First-principles data

(001)-oriented Sn4Ni3 surface (No. 12), terminated by Ni over Sn by r2SCAN => surface energy 0.98 J/m²
HfCu2P2 (P-3m1), (10-11) surface, ending in Cu over P by r2SCAN => surface energy 0.74 J/m²
(110)-oriented Ti4GeSi7 surface (No. 2), terminated by Ge (out of TiGe) over Ti (out of TiGe) and Si by r2SCAN => surface energy 1.70 J/m²
(210)-oriented VHfP surface (No. 62), terminated by P over Hf by r2SCAN => surface energy 2.13 J/m²